Simulation summary

Q: What does r2SCAN meta-GGA give for MgZrPd (P-62m)?
A: The Zr 4d electron count per atom (filled states) is 3.2, the centroid of the occupied Zr 4d PDOS (EF = 0) is -1.91 eV, the Pd 4d electron count per atom (filled states) is 9.3 and the centroid of the occupied Pd 4d PDOS (EF = 0) is -3.83 eV.

Q: What does r2SCAN shifted to the HSE06 gap give for PbZr(PO4)2 (C2/m)?
A: The n(0) is 1.79, the high-frequency dielectric constant is 3.21, the refractive index at 589 nm is 1.82, the birefringence in the long-wavelength limit is 0.066, the birefringence at a wavelength of 589 nm is 0.071 and the Abbe coefficient is 42.

Q: What does r2SCAN meta-GGA give for Ca8ZnGa2 (C2/m)?
A: The electric field gradient (EFG) Vzz at zinc nuclei is 1.77 ×10²¹ V/m², the quadrupole asymmetry parameter for zinc is 0.76, the modulus of the zinc nuclear quadrupole coupling e²Qq/h is 5.23 MHz, the maximum zinc nuclear quadrupole resonance (NQR) frequency is 1.44 MHz, the electric field gradient (EFG) Vzz at gallium nuclei is -4.30 ×10²¹ V/m² and the quadrupole asymmetry parameter for gallium is 0.75.

Task: estimate the r2SCAN meta-GGA result for La2MgTiO6 (P21/c).
Answer: shear modulus 90.9 GPa, Young modulus 229 GPa, Poisson ratio 0.26, density 6.06 g/cc, bulk modulus 157 GPa and A^U 0.09

Q: What does r2SCAN meta-GGA give for Ca2Pd4Zn3 (Cmce)?
A: The absorption cross section per unit volume of a small sphere in water from 400 to 700 nm is 24 μm²/μm³ and the absorption cross section per unit volume of a small sphere in water from 700 to 1350 nm is 4.8 μm²/μm³.

Q: What does r2SCAN meta-GGA give for Ra2LuTaO6 (Fm-3m)?
A: The O 2p electron count per atom (filled states) is 5.1 and the occupied O 2p band centre relative to the VBM is -1.73 eV.

Q: What does r2SCAN meta-GGA give for Sc2TiCu (P4/mmm)?
A: The incompressibility is 76 GPa.

Task: estimate the r2SCAN meta-GGA result for Sr3Ga4O9 (P-1).
Answer: energy separation between the two highest valence bands 0.04 eV